Computed values

Task: estimate the r2SCAN result for ordered Sr0.2Ca0.8O [I4/m, No. 87] (temperature: 300, carriers: electrons, doping: 19).
Answer: ratio of the best axis's peak power factor with electrons at 300 K by AMSET to the worst axis's at that doping 1.0, peak figure of merit with electrons at 300 K for an assumed lattice 0.40, electrons' deformation potential 3.0 eV, electronic permittivity, as AMSET was given it 3.5, static permittivity, as AMSET was given it 16.1 and polar phonon's effective energy 65 meV